First-principles data

r²SCAN gives an O atom (bonded to 3 In; 1.70 Å from the defect) at interstitial H (charge +1; as a hydroxyl; nearest metals Ga at 2.3 Å, In at 2.5 Å, In at 2.8 Å, In at 3.1 Å and Zn at 3.2 Å) in amorphous InGaZnO4 (cooled at 3 K/ps) (remark: not checked against measurements; a learned potential made the glass; without the cell's charged background, about 0.2 eV higher per unit of positive charge; with the core hole its sign may differ) an O 1s binding energy shift without final-state effects, relative to the O average in the defect-free film of -0.28 eV and an O 1s binding energy shift without final-state effects, relative to the same atom in the absence of the defect of 0.38 eV.